Calculated properties

At the PBEsol on HSE06 geometries level, In on Si's site next to interstitial Si in diamond cubic Si [Fd-3m] (charge 0, spin 1/2, about Cs symmetry, nucleus: Si with 5 Si at 2.33 to 2.56 Å, 2.56 Å from the atom with the most spin, mean of 2 alike) (remark: probably depends on the cell's size) shows a spin-up minus spin-down electron count in the atom's Voronoi cell of 0.023 electrons.
According to r2SCAN on HSE06 geometries, a titanium interstitial in 4H-carborundum (4H polytype, charge 0, spin 1, about Cs symmetry, nucleus: Ti with 6 C at 2.13 to 2.36 Å and 6 Si at 2.20 to 2.46 Å, part of the defect and with the most spin) (remark: the ground state is unsure) has a spin-up minus spin-down electron count in the atom's Voronoi cell of 0.973 electrons.